First-principles data

When AlGdF6 [Fm-3m] is calculated with PET-OMat corrected by r2SCAN, by heating in classical dynamics, the temperature of the first symmetry change of the time-averaged structure in molecular dynamics with a DFT-corrected potential is 175 K.

We ran PET-MAD corrected by r2SCAN, by heating in classical dynamics on TiBi2O5 [Cmc21] and found that its temperature of the first symmetry change of the time-averaged structure in molecular dynamics with a DFT-corrected potential is 1088 K.